First-principles data

DFT (PBE) run on Cu1 Sc1 Te2 (P3m1, trigonal) (remark: without LO-TO splitting) finished: top optical phonon = 218 cm⁻¹